{"formula": "Cs4AuAgAs2", "sg": "C2/m, monoclinic", "xc": "r2SCAN+D3(BJ)-ATM", "formation energy [eV per atom]": -0.56}
{"formula": "CsRb3AuBr3", "sg": "Amm2, orthorhombic", "xc": "r2SCAN+D4", "mean electronic relative permittivity": 2.703, "long-wavelength refractive index (mean over directions)": 1.644}
{"formula": "CsKBr2", "sg": "Fm-3m, cubic", "case": "keeping the RbKBr2 lattice", "xc": "DD-RSH-CAM", "theoretical band gap [eV]": 7.31}
{"formula": "BaZnGa3", "sg": "I4mm, tetragonal", "xc": "r2SCAN meta-GGA", "formation energy [eV per atom]": -0.45}
{"formula": "MgZn2WO6", "sg": "R3, rhombohedral", "xc": "RPA@r2SCAN", "remark": "doubtful: it includes the strain energy of another functional's geometry", "formation energy [eV per atom]": -2.18}
{"formula": "BaYPt2", "sg": "P4/mmm", "xc": "r2SCAN meta-GGA", "phonon-limited resistivity at 300 K [μΩ cm]": 14.3}
{"formula": "AgAl4", "sg": "P-6m2, hexagonal", "xc": "r2SCAN meta-GGA", "lattice constant a [Å]": 2.871, "lattice constant c [Å]": 22.71, "density [g/cm³]": 4.421, "mean distance to the nearest neighbour [Å]": 2.803}
{"formula": "MgPb3Se3Te", "sg": "R3m, rhombohedral", "case": "keeping the CdPb3Se3Te lattice", "xc": "DD-RSH-CAM", "theoretical smallest direct gap [eV]": 2.225}